| Compound | Symmetry | System | Theory | Remark | Result |
|---|---|---|---|---|---|
| NiPdSi2 | Pmn21 | uniaxial strain ∥ [001]: +1% | GGA-PBE | - | energy relative to the unstrained structure 0.647 meV/atom; uniaxial stress (tension positive) 1.388 GPa |
| ZnO | - | uniaxial strain ∥ [11-20]: -1.5% | PBE+D3 | - | energy relative to the unstrained structure 0.781 meV/atom; uniaxial stress (tension positive) -1.584 GPa |
| Mo2WHfN4 | P2/m | (100) biaxial strain, ε_∥ = +1.5%, ε_⊥ = 0 | SevenNet-l3i5 (machine-learned potential) | - | energy relative to the unstrained structure 10.68 meV/atom; average in-plane stress (tensile positive) 10.51 GPa |
| ZrSeTe | - | sheet, +2% uniaxial strain in its plane, at right angles to a shortest lattice vector, other dimensions held | PET-MAD-S 1.6 (machine-learned potential) | - | energy relative to the unstrained structure 3.190 meV/atom; uniaxial stress as force per unit width (positive for tension) 1.141 N/m |
| FeNaO2 | C2/m | uniaxial strain ∥ [001]: +2% | PET-OMat-S (machine-learned potential) | doubtful | energy relative to the unstrained structure 2.007 meV/atom; uniaxial stress (tension positive) 2.892 GPa |
| high-temperature V3O5 | - | (001) biaxial strain, ε_∥ = -3%, ε_⊥ = 0 | CHGNet 0.3.0 (machine-learned potential) | - | energy relative to the unstrained structure 22.23 meV/atom; average in-plane stress (tensile positive) -12.19 GPa |
| NiSc3Si3 | C2/m | under biaxial strain of -3% in the (001) plane | MACE-MPA-0 (machine-learned potential) | - | energy relative to the unstrained structure 19.69 meV/atom; average in-plane stress (tensile positive) -6.560 GPa |
| ordered Sn0.5Ge0.25Si0.25 | P-4m2 | under biaxial strain of +1% in the (001) plane | PBE+D3 | - | energy relative to the unstrained structure 1.408 meV/atom; average in-plane stress (tensile positive) 0.828 GPa |
| w-BN | - | [0001] axis strained by +2%, remaining dimensions unchanged | GGA-PBEsol | - | energy relative to the unstrained structure 7.143 meV/atom; uniaxial stress (tension positive) 19.52 GPa |
| ordered W0.5Mo0.5N | Imm2 | [010] axis strained by +1%, remaining dimensions unchanged | MACE-MPA-0 (machine-learned potential) | - | energy relative to the unstrained structure 2.881 meV/atom; uniaxial stress (tension positive) 9.161 GPa |
| TiZnLa2O6 | R-3 | under biaxial strain of -2% in the (0001) plane | CHGNet 0.3.0 (machine-learned potential) | - | energy relative to the unstrained structure 8.001 meV/atom; average in-plane stress (tensile positive) -5.185 GPa |
| Sc5YN6 | Pmmm | under biaxial strain of +1.6% in the (001) plane | GGA-PBEsol | - | energy relative to the unstrained structure 8.021 meV/atom; average in-plane stress (tensile positive) 6.920 GPa |